formula & space group & method & surface energy [J/m2] \\
\hline
spinel ZnIn2O4(2 1 0) surface & - & r2SCAN & 1.34 \\
trigonal As2 K1 Na1 Zn2(01-11) surface & P-3m1, No. 164 & r²SCAN+rVV10 & 0.65 \\
rhombohedral Cd2 S1 Se1(11-20) surface & R3m, No. 160 & r2SCAN & 0.39 \\
rhombohedral Ca6 Fe1 N5(01-18) surface & R3c, No. 161 & r2SCAN & 0.87 \\